Calculated properties

SrCaTiO4 (P4/nmm) by r2SCAN => density 4.38 g/cm³, energy above competing phases 43 meV/atom, cohesive energy 6.19 eV/atom